Simulation summary

Compound; Functional; Result
trigonal tantalum hemicarbide (0001) on a cubic tantalum nitride (100) substrate, lattice match 2; r2SCAN+rVV10; "interface separation energy 3.74 J/m^2; shortest film–substrate distance 2.20 Å; contact potential 1.92 eV"
Fm-3m CaTe(100) on Fm-3m MgO(100); r2SCAN+rVV10; "interface separation energy 0.403 J/m^2; shortest film–substrate distance 2.44 Å; interface dipole (ID) 0.512 eV"